{"formula": "Hf₀.₆Sc₀.₄O₁.₃₁N₀.₃₃ on top of 4H-SiC", "xc": "dielectric-dependent PBE0", "remark": "a learned potential made the glass", "theoretical insulator bandgap Eg [eV]": 4.583}
{"formula": "Hf₀.₈Mg₀.₂O₁.₈ on top of 4H-SiC", "xc": "dielectric-dependent PBE0", "remark": "a learned potential made the glass", "theoretical insulator bandgap Eg [eV]": 6.188}